Computed values

Formula, Space group, System, Method, Result
hafnium ditelluride, -, "neutral tellurium-on-hafnium antisite defect (TeHf) in a sheet, supercell of 36 atoms", PBEsol, thickness excluding van der Waals radii 3.598 Å; mean outward relaxation of the nearest neighbours around the defect 0.087 Å; largest host-atom relaxation distance 0.112 Å
NbS2ScSe2, "C2/m, #12", "2D slab, 1 ML", vdW-DF-C09, work function 5.8 eV